We ran ωB97M-V/C-PCM//B3LYP-D4 on the oxidation of the Si–Ge bond in the SiGe cluster model SiF₃-GeH₃ by HO₂⁻ in water (with 3 extra water molecules treated explicitly, 1 mol L⁻¹ etchant, oxidation via a multistep mechanism) (remark: this method missed its lab check; no saddle was found, so a constrained structure stands in for it) and found that its relative Gibbs energy of TS1 (Si-O formation, 25 °C, separated reactants taken as zero) is 24.9 kJ mol⁻¹.
When the gas-phase reaction Zr(iPr)(NMe2)3 → ZrH(NMe2)3 + propene is calculated with transition-state theory on CCSD(T)//PBE0-D3(BJ) (remark: not checked against measurements), the log10 of the HPL rate constant k∞ in s⁻¹ at 200 °C is -1.7, the log10 of the HPL rate constant k∞ in s⁻¹ at 300 °C is 0.9 and the log10 of the HPL rate constant k∞ in s⁻¹ at 400 °C is 2.6.
We ran r²SCAN+rVV10 on GaN (wurtzite), Sc content 33.3% of all cation sites, Sc in alternate (0001) layers only (unstrained Ga₃₂Sc₁₆N₄₈ supercell) and found that its average volume per cation is 24.57 Å3, its c/a ratio is 1.587 and its mean internal coordinate u is 0.3838.
When an O atom (of a hydroxyl; neighbours Ga at 1.88 Å (which has 4 O), Ga at 2.12 Å (5 O), In at 2.39 Å (6 O); H at 0.999 Å; 1.0 Å from the defect) at interstitial H (charge +1; as a hydroxyl; nearest metals Ga at 2.3 Å, Ga at 2.3 Å, Ga at 2.5 Å, Ga at 2.9 Å and In at 3.2 Å) in a-In-Ga-O (cation ratio In:Ga = 1:1) is calculated with LAK with a full core hole on r²SCAN geometries (remark: such values missed their lab check; a learned potential made the glass), the O K-edge XAS onset shift vs. the same atom in the defect-free structure is 1.45 eV and the O K-edge XAS centroid shift vs. the same atom in the defect-free structure is 0.93 eV.
We ran ωB97M-V/SMD//B3LYP-D4 on the reaction in which H₂O₂ oxidizes the Si-Si bond of the silicon model cluster SiH₂(OH)-SiH₃ in water (with 3 extra water molecules treated explicitly, 1 mol L⁻¹ etchant, oxidation via a multistep mechanism) (remark: this method missed its lab check) and found that its Gibbs energy of activation at 25 °C taken as the largest increase from the reactants or any preceding minimum is 90.0 kJ mol⁻¹, its log10 k (Eyring, per bond, k in s⁻¹, 25 °C, 1 M etchant) is -3.0 and its common logarithm of the per-bond second-order rate constant k_2 in L mol⁻¹ s⁻¹ (Eyring theory, 25 °C, infinite dilution) is -3.0.
When Cl on O's site in a stack of amorphous Al2O3 between Mo(110) electrodes (9.0 Å from the electrode's outer plane at interface 2, in the amorphous Al2O3, at a site bonded to 3 Al, 8.9×10¹³ per cm²) is calculated with DFT-HSE06 (remark: one site in one model; the defect moves or rebonds away from this site; includes a wider rearrangement of the stack; a lone defect's would differ; not checked against measurements), the defect formation energy for electrons exchanged with the electrode Fermi level, with respect to Cl₂ and O₂ molecules is 3.58 eV.
When B in place of Al at the 180° domain wall on (21-30) in wurtzite AlN (an IDB* with a kink every 2½ cells, whose step moves those kinks, at +2% biaxial strain across the polar axis, charge 0, one defect per 82 Å² of wall) is calculated with r²SCAN+rVV10, the min. B bond length (most stable DW site) is 1.62 Å, the q_Bader(B) at the most stable domain-wall site is 2.17 e, the smallest B bond length, lower-energy domain is 1.63 Å and the Bader charge on B in the energetically favored domain is 2.16 e.
We ran DFT-r2SCAN on an O atom (neighbours Ga at 1.88 Å (which has 4 O), Ga at 1.92 Å (5 O), Ga at 1.93 Å (4 O), Zn at 2.30 Å (5 O); 2.41 Å from the defect) at interstitial H (charge -1; as H on metal; nearest metals Ga at 1.7 Å, Zn at 1.7 Å, Ga at 2.5 Å, Zn at 2.7 Å and Ga at 3.0 Å) in In-Ga-Zn oxide (amorphous, 1:2:1 metal atomic ratio) (remark: not checked against measurements; a learned potential made the glass; usually not the lowest form at this charge; includes a lasting rearrangement of the glass; without the cell's charged background, about 0.2 eV higher per unit of positive charge; with the core hole its sign may differ) and found that its O 1s binding energy shift in the initial-state approximation, relative to the O mean in the pristine film is 0.24 eV and its initial-state ΔBE(O 1s) vs. the same atom without the defect is 0.54 eV.
When Gd on the Mg site (GdMg) in rocksalt MgO (best-case growth conditions for incorporation, μ_Gd = -0.45 eV and μ_Mg = 0 eV with the elemental standard states as zero) is calculated with r²SCAN with HSE06 band edges + a polaron self-interaction correction (remark: the guest's 4f shell is frozen; not checked against measurements), the formation energy (charge 0, Fermi level at VBM) is 3.59 eV.
When an O atom (bonded to 1 In and 2 Zn; 3.01 Å from the defect) at an O vacancy (charge 0; the missing O was bonded to 1 Ga and 2 Zn; nearest metals Zn at 1.5 Å, Ga at 1.7 Å, Zn at 1.9 Å, Zn at 3.2 Å and Zn at 3.5 Å) in melt-quenched amorphous InGaZnO₄ (quench rate 3 K/ps) is calculated with DFT-r2SCAN (remark: such values missed their lab check; a learned potential made the glass), the NQCC C_Q for ¹⁷O is -2.88 MHz and the EFG asymmetry parameter η is 0.71.
We ran HISS on Y on the Al site neighboring an Al vacancy (YAl–VAl) in wurtzite AlN (total magnetic moment 2 μB for q = +1 and 3 μB for q = 0, metastable configuration at q = 0) (remark: the same atoms are lower as another defect; this method missed its lab check) and found that its transition level ε(0/+) measured from the VBM is 3.86 eV and its transition level ε(0/+) measured down from the CBM is 2.76 eV.
We ran r²SCAN+rVV10//rev-vdW-DF2 on the reaction IrH(PF3)* → IrH* + PF3* on Al/Ir-terminated IrAl(110) (remark: the same calculation in rev-vdW-DF2 missed its lab check; only an estimate, as no saddle converged) and found that its energy barrier for the surface reaction from the adsorbed initial state is 1.00 eV.
When dissolved Mg in WSi2 in I4/mmm (rich limits set by the pure elements or spontaneous vacancies, ignoring other compounds) is calculated with DFT-r2SCAN (remark: this method missed its lab check; may not be converged with the cell's size; this route is in doubt), the equilibrium activation energy for diffusion by the Si vacancy mechanism, relative to its most stable site (W-rich limit) is 2.56 eV and the equilibrium activation energy Q for diffusion via Si vacancies in the Si-rich limit, measured from its lowest-energy site is 3.03 eV.
When Re on the Si site (ReSi) in β-Si₃N₄ is calculated with DD-RSH-CAM, the distance between Re and its nearest neighbor N in the +2 charge state is 1.83 Å, the off-center displacement of Re (charge state +2) is 0.12 Å, the distance between Re and its nearest neighbor N in the +1 charge state is 1.84 Å, the off-center displacement of Re (charge state +1) is 0.21 Å, the distance between Re and its nearest neighbor N in the 0 charge state is 1.89 Å and the off-center displacement of Re (charge state 0) is 0.30 Å.
We ran ωB97M-V/C-PCM//B3LYP-D4 on NH₃-facilitated water attack on cluster-modeled InAs (In(OH)₂(H₂O)-AsH₂) with In-As bond rupture in an aqueous medium (3 additional explicit waters, etchant concentration 1 mol/L, via initial coordination of the entering group to the metal) (remark: this method missed its lab check; the change with temperature is unreliable; the metal has fewer neighbors than in many solids, so may react far more easily than its film; the metal may hold too few waters; ωB97M-V's barriers on metals are below measured ones) and found that its log10 k (Eyring, per bond, k in s⁻¹, 80 °C, 1 M etchant) is -5.5.
We ran r²SCAN+rVV10 on GaCl₃/(2×2)-O/Ru(0001) with a quarter monolayer of hcp-site O (molecular adsorption, coverage 0.99 nm⁻²) (remark: at best metastable, as a reacted form is lower in r2SCAN+rVV10) and found that its q_ads (Bader, net) is 0.02 e and its ΔΦ_ads is 0.48 eV.